{"compound": "TiWO5", "space_group": "Pmc2_1, No. 26", "method": "PBEsol", "remark": "doubtful", "CBM effective mass [m_e]": 1.43}